First-principles data

antiperovskite Mn₃HgN (No. 221) was studied in DFT (LDA), where its net moment per magnetic atom from a strain of 1% equals 0.021 μB, its magnetisation from a strain of 1% equals 11 mT and its gain of the unstrained order over the lowest collinear one equals 26.7 meV per magnetic atom.